Simulation summary

silicon substituted for copper at the (101)[010] symmetrical tilt grain boundary in theta-CuAl₂, replacing Cu at the grain-boundary plane, solute density 1/0.92 nm⁻²
functional: r2SCAN
remark: not checked against measurements; a lower structure of the clean boundary exists
energy change on moving the solute from a substitutional site in bulk CuAl₂ to the segregation site: 0.08 eV